Calculated properties

We ran r2SCAN with spin–orbit coupling on Cs2KYF6 (Fm-3m) and found that its r2SCAN-calculated gap including spin-orbit effects is 7.55 eV.
When Ca2Au6Si3 (P-62m) is calculated with DFT (r2SCAN), the theoretical band gap including spin-orbit coupling is 0.00 eV.